an O vacancy with added H near the interface of amorphous HfO2 on amorphous Al2O3, 5.0 Å into the amorphous Al2O3 from interface 1 by r²SCAN (remark: one site in one model; shallow levels aren't counted; the passivant doesn't stay bonded at the defect; includes a wider rearrangement of the stack; its depth differs with its charge) → stable charge state at the VBM of amorphous HfO2 3 e, q at E_F = E_CBM of amorphous HfO2 -1 e
nitrogen on the oxygen site near the interface of a-HfO2 on a-SiO2, interface 1, depth 1.3 Å into a-HfO2, 3 hafnium neighbors by TASK (remark: one site in one model; shallow levels aren't counted; includes a wider rearrangement of the stack; a more oxidized form may be more stable) → stable charge state at the VBM of amorphous HfO2 5 e, q at E_F = E_CBM of amorphous HfO2 -1 e